Simulation summary

InGaZnO4 in a low-density amorphous state at 5.24 g/cm³, Zn atom (bonded to 3 O; 3.35 Å from the defect) at an O vacancy holding one H (charge -1; as H on metal; the missing O was bonded to 1 In, 1 Ga and 1 Zn; nearest metals Zn at 1.5 Å, Ga at 1.9 Å, In at 2.2 Å, Zn at 2.7 Å and In at 3.1 Å) / r2SCAN meta-GGA (remark: such values missed their lab check; a learned potential made the glass; metals trap two of the electrons, and in HSE06 such forms are almost never as stable as charge +1) / ⁶⁷Zn quadrupolar coupling constant C_Q 46.3 MHz / quadrupolar asymmetry 0.83